DFT results

[MACE-MPA-0 (machine-learned potential)] L12 Pt3Sn (Pm-3m), Pd substituting for Sn, 1 in 8: energy of substitution = 1.61 eV
[DFT-PBEsol] LiCdBO3 (P-6), Ga substituting for Cd, 1 in 6: energy of substitution = 0.23 eV
[hybrid DFT (HSE06)] A15 Mo₃Sn (Pm-3n, No. 223), Be dopant on a Sn site (BeSn), 1 out of 8: energy of substitution = -0.35 eV
[MACE-MPA-0+D3(BJ) (machine-learned potential)] orthorhombic barium titanate, Ag dopant on a Ti site (AgTi), 1 out of 8: energy of substitution = 10.69 eV
[vdW-DF2] Rh₂NiZn₄ (I4/mmm, No. 139), Al dopant on a Zn site (AlZn), 1 out of 16 (remark: doubtful: it includes the strain energy of another functional's geometry): energy of substitution = -1.06 eV
[MACE-MPA-0 (machine-learned potential)] Rb₂Zn₃S₄ (Ibam, No. 72), Se dopant on a S site (SeS), 1 out of 16: energy of substitution = 0.15 eV
[DFT (r2SCAN)] AgCu₂GaS₄ (I-42m, No. 121), Sn dopant on a Ga site (SnGa), 1 out of 4: energy of substitution = 0.51 eV
[SG4] In₆Al₇ (R-3m, No. 166), Hg dopant on an In site (HgIn) (16-fold site), 1 out of 24 (remark: doubtful): energy of substitution = 0.17 eV
[DFT-PBEsol] TiRu₆Al₅ (C2/m, No. 12), In dopant on an Al site (InAl) (site 1 of 3), 1 out of 15: energy of substitution = 1.86 eV
[DFT-PBEsol] Rb₂Cu₂TiS₄ (P4₂/mcm, No. 132), Zr dopant on a Ti site (ZrTi), 1 out of 4: energy of substitution = 0.11 eV
[DFT-PBEsol] Ba₃Sr₃AgZn₂ (P31m, No. 157), Ga dopant on a Zn site (GaZn), 1 out of 6: energy of substitution = -0.53 eV
[DFT-PBEsol] Ba2ScAsO6 (Fm-3m), Ge substituting for As, 1 in 4: energy of substitution = 0.32 eV
[r²SCAN+rVV10] trirutile nickel tantalate, In dopant on a Ta site (InTa), 1 out of 8: energy of substitution = 7.39 eV
[vdW-DF-cx] Ba4SrGaAl5 (P-6m2), In substituting for Ga, 1 in 4 (remark: doubtful: it includes the strain energy of another functional's geometry): energy of substitution = -0.29 eV
[DFT (r2SCAN)] Ti₂GeO₆ (C2/c, No. 15), Ga dopant on a Ge site (GaGe), 1 out of 4 (remark: doubtful: it includes the strain energy of another functional's geometry): energy of substitution = 2.23 eV
[hybrid DFT (HSE06)] Mg₂SiO₄ (magnesium orthosilicate) (Cmc2₁, No. 36), Zr dopant on a Mg site (ZrMg) (4-fold site), 1 out of 12 (remark: doubtful: it includes the strain energy of another functional's geometry): energy of substitution = 3.48 eV